Computed values

compound  symmetry  theory  result
triclinic C16H24N6O8  No. 2  r2SCAN + spin-orbit coupling  energy separation of the spin-split valence bands 0.00 meV; valence-band linear Rashba/Dresselhaus spin-splitting coefficient 0.00 eV Å; conduction-electron spin splitting 0.00 meV; coefficient α of the linear-in-k spin splitting in the conduction band 0.00 eV Å
monoclinic CaNi3P4O14  No. 14  r2SCAN+U  mh* (12° from c) 9.4 m_0; mh* along b 19 m_0; hole mass 12° off the bc-plane normal 25 m_0
trigonal AlGaAg2O4  No. 164  r²SCAN  electric field gradient (EFG) Vzz at aluminum nuclei 1.31 ×10²¹ V/m²; EFG asymmetry parameter η at the Al site 0.00; absolute value of the nuclear quadrupole coupling constant of aluminum 4.64 MHz; highest Al NQR frequency 1.39 MHz
triclinic AlGaMo  No. 2  r²SCAN  avg. Bader vol. (Mo) 20.7 Å3; avg. Bader vol. (Ga) 15.3 Å3; avg. Bader vol. (Al) 9.5 Å3
monoclinic Ni9CaSi3  No. 12  r²SCAN  free-carrier plasma energy without interband screening 3.12 eV; minimum unscreened plasma energy over polarizations 2.76 eV; energy of the lowest plasmon mode 17.51 eV; plasmonic quality factor −ε1/ε2 at 633 nm 0.39; fraction of incident sunlight absorbed by an opaque specimen 36 %; visible light transmittance of a 10 nm film 25 %
SrMgPaN3  P21/m  r²SCAN  distance to the convex hull 69 meV atom⁻¹; cohesive energy Ec 5.43 eV per atom; density 6.33 g/cm3; E_form (SOC) -1.408 eV per atom
tetragonal PdRh2Hf3  No. 123  r²SCAN  bulk modulus K 179 GPa
triclinic C9H10N4O3  No. 2  r2SCAN+rVV10  bulk/shear modulus ratio 2.31; longitudinal wave velocity 3.68 km/s; vt 1.93 km/s; Debye sound velocity vD 2.15 km/s; characteristic Debye temperature Θ 304 K; lower limit of lattice thermal conductivity 0.94 W/(m K)